- In in place of one Al atom in the top plane of the Al/Sc-terminated Al3Sc(111) surface: rev-vdW-DF2 h_In above the clean-surface top atomic plane 0.39 Å, off-center displacement of In 0.39 Å, shortest d(In–Al) 2.96 Å, shortest d(In–Sc) 2.98 Å, net Bader charge of In -0.53 e, max. host atom displacement 0.06 Å
- clean α-Al2O3(0001) slab, C atom (bonded to N and 2 C; C-N 1.35 Å, C-C 1.40 to 1.41 Å) of intact adsorbed benzotriazole, coverage 0.73 per nm²: r²SCAN ΔSCF on r²SCAN+rVV10 geometries (remark: not checked against measurements) core-level C 1s binding-energy shift (relative to C bonded to N and 2 C in gaseous benzotriazole, 1.36, 1.39 and 1.41 Å from its heavy neighbours) -0.49 eV, initial-state part of the C 1s shift (relative to C bonded to N and 2 C in gaseous benzotriazole, 1.36, 1.39 and 1.41 Å from its heavy neighbours) 0.33 eV, final-state (screening) part of the C 1s shift (relative to C bonded to N and 2 C in gaseous benzotriazole, 1.36, 1.39 and 1.41 Å from its heavy neighbours) -0.82 eV
- gas-phase silylation Ru(C2H5)Cp(CO)2 + SiHCl3 → Ru(SiCl3)Cp(CO)2 + C2H6: transition-state theory with Eckart tunneling on ωB97M-V//ωB97X-D3(BJ) (remark: not checked against measurements; part of the path wasn't followed, so the barrier may be higher) log₁₀ of the second-order rate constant (cm³ molecule⁻¹ s⁻¹) in the infinite-pressure limit at 100 °C -36.2, log₁₀ of the second-order rate constant (cm³ molecule⁻¹ s⁻¹) in the infinite-pressure limit at 200 °C -31.8, log₁₀ of the second-order rate constant (cm³ molecule⁻¹ s⁻¹) in the infinite-pressure limit at 300 °C -28.9, log₁₀ of the second-order rate constant (cm³ molecule⁻¹ s⁻¹) in the infinite-pressure limit at 400 °C -26.8
- Me-amd adsorbed on Cu(111), Me-amd: N,N'-dimethylacetamidinate: rev-vdW-DF2 (remark: this method missed its lab check) ΔE_f (vs. CH4(g), NH3(g), H2(g)) 3.78 eV
- gaseous PhPO3H2, name: phenylphosphonic acid: B2GP-PLYP-D3(BJ)//ωB97X-D3(BJ) (remark: not checked against measurements; the ion is at best metastable) adiabatic electron affinity (EA_a) -0.17 eV, vertical detachment energy of the anion 0.22 eV
- gaseous ReMe4, name: tetramethylrhenium: CCSD(T)//ωB97X-D3(BJ) (remark: not checked against measurements) adiabatic IE 6.22 eV, E(neutral) − E(anion) with both at the neutral equilibrium geometry 0.54 eV, adiabatic electron affinity (EA_a) 0.88 eV, vertical detachment energy of the anion 0.98 eV
- low-density a-InGaZnO4 (ρ = 4.75 g/cm³), Zn atom (bonded to 4 O; 3.54 Å from the defect) at an O vacancy (charge 0; the missing O was bonded to 1 In, 1 Ga and 1 Zn; nearest metals In at 1.5 Å, Zn at 1.7 Å, Ga at 2.7 Å, Zn at 2.9 Å and Zn at 3.5 Å): LAK on r²SCAN geometries (remark: such values missed their lab check; a learned potential made the glass; includes a lasting rearrangement of the glass) ⁶⁷Zn quadrupolar coupling constant C_Q -26.2 MHz
- aqueous Si(OSiH3)3–F + H2O reaction (Si–F cleavage assisted by HF, cluster model of fluorinated SiO2), 3 further explicit waters, etchant at 1 mol/L, associative path: ωB97M-V/SMD//B3LYP-D4 (remark: this method missed its lab check; in ωB97M-V/SMD it lies below a neighboring minimum, so is no barrier from that side) Gibbs free energy of the first transition state (Si-O bond formation and H transfer) relative to the separated reactants at 25 °C 63.0 kJ/mol